Calculated properties

At the r²SCAN level, La2Pt3SnGe4 [P-4m2] shows a calculated band gap with SOC of 0.00 eV. According to r2SCAN+U, BiCoF5 [C2/c] has a magnitude of C_Q(Co) of 98.2 MHz and a highest NQR transition frequency for Co of 20.7 MHz.